First-principles data

With r2SCAN, we obtain for Th$_{8}$C (thorium carbide) (No. 225) a calculated electronic band gap of 0.0 eV.